Ti6In6P2N (C2/m) by PET-OMAD-S (machine-learned potential) -> V/N 18.4 Å^3/atom
Sn3Ge4C (P3m1) by PBEsol -> V/N 23.8 Å^3/atom
ScLaSe3 (P21/m) by PBEsol -> V/N 26.1 Å^3/atom
MoAu2 (Cmcm) by r²SCAN -> V/N 16.7 Å^3/atom
La2BiSbO4Te2 (Amm2) by r²SCAN -> V/N 20.8 Å^3/atom
K2VBr6 (C2/m) by r²SCAN -> V/N 30.8 Å^3/atom
NbCoSi (Pnma) by HSE06 -> V/N 13.0 Å^3/atom
Pb3SnO (Pm-3m) by SevenNet-l3i5 (machine-learned potential) -> V/N 27.3 Å^3/atom
Zr4Zn2O (P-1) by HSE06 -> V/N 17.6 Å^3/atom
Sc2RuCo (P4/mmm) by r²SCAN -> V/N 15.6 Å^3/atom
V9Te5Se3 (P1) by MACE-MPA-0 (machine-learned potential) -> V/N 19.8 Å^3/atom
LaCe3In2Ge4 (Amm2) by r²SCAN (remark: doubtful) -> V/N 25.4 Å^3/atom